When Cr5MgTe3Se5 (#8) is calculated with optB88-vdW, the spin polarisation near the Fermi level is 94.24 % and the largest spin moment on one atom is 3.691 μB.

When a (10-10)-oriented film of LiLaAg2P2 (lithium lanthanum silver phosphide) (about 15 Å thick (on the ordered crystal's own axes)) is calculated with r²SCAN, the calculated smallest direct gap is 0.416 eV.